First-principles data

amorphous InGaZnO$_{4}$ (a-InGaZnO$_{4}$), Zn atom (neighbours O at 1.98, 2.00 and 2.00 Å; H at 1.66 Å; nearest metal Zn at 2.66 Å; 1.66 Å from the defect) at an O vacancy holding two H (charge +2; as one H on metal and a hydroxyl; the missing O was bonded to 1 Ga and 3 Zn; nearest metals Zn at 1.8 Å, Zn at 1.9 Å, Zn at 2.7 Å, Ga at 3.1 Å and In at 3.4 Å); r2SCAN (remark: such values missed their lab check; a learned potential made the glass); quadrupole coupling C_Q of ⁶⁷Zn -12.5 MHz; field-gradient asymmetry η 0.52